DFT results

Calculations on Al$_{3}$B$_{5}$N$_{8}$ (space group No. 25) with rev-vdW-DF2 yield a calculated VBM–CBM gap of 3.45 eV.

Calculations on Zr$_{2}$N$_{2}$O (space group No. 139) (at 1.5 GPa) with DFT-LDA yield a calculated VBM–CBM gap of 1.53 eV.

Calculations on GaAl$_{2}$PAs$_{2}$ (space group No. 8) with GGA-PBEsol (remark: doubtful) yield an electron effective mass of 0.32 m₀.

With HSE06@PBE, we obtain for Zr7P4O8 (space group P-1) (+1.5% uniaxial strain along [010]) a calculated VBM–CBM gap of 1.39 eV.

Calculations on Gd$_{2}$Co$_{2}$Ni$_{7}$Sn (space group No. 65) with PBE+U yield a volume per atom of 14.7 Å^3/atom.

With GGA-PBEsol, we obtain for Sc$_{2}$In$_{2}$Al$_{3}$N$_{7}$ (space group No. 8) (-2.25% isotropic strain within the (001) plane) (remark: doubtful) a hole effective mass (harmonic mean over directions) of 0.513 m₀.

Calculations on HgSnN2 (space group R3m) with GGA-PBEsol yield a formation energy per atom of 0.58 eV atom⁻¹.

With GGA-PBEsol, we obtain for MgZnO$_{2}$ (space group No. 156) (+3% axial strain along [0001] at fixed cross-section) a mean nearest-neighbour distance of 1.990 Å, a minimum first-shell coordination distance d$_{min}$ of Mg of 1.981 Å and a longest Mg–neighbour distance in the first coordination sphere of 2.013 Å.